Formula  Case  Theory  Net spin moment of the cell [μB]  Largest spin moment on one atom [μB]
K2NiF4-type C2S  Ru substituting for Ca (RuCa), 1 out of 10  r2SCAN  4  3.248